First-principles data

calcium thiosilicate in P21/m by DFT (r2SCAN) => average electron effective mass 0.64 m_0